Computed values

RhNiCu₃Al₅ (space group P4mm) by SevenNet-0 (machine-learned potential) (remark: doubtful: it relaxed to a cell whose proportions differ from the given one's by over 8%) -> cell volume per atom 13.2 Å³/atom